Calculations on a substitutional N impurity at the O site in DyMoO<sub>4</sub>Cl in C2/m (site 8j at 0.2 0.31 0.15) with HSE06 hybrid DFT (remark: 4f levels left out) yield a (+1/-1) transition level above the valence band of 1.53 eV and a (+1/-1) transition level below the conduction band of 2.27 eV.

Calculations on As on Ge's site in Sr3GeO in Pnma with r²SCAN+rVV10 with HSE06 band edges yield a (+1/0) donor level above the valence band of 0.73 eV and a (+1/0) donor level below the conduction band of 0.01 eV.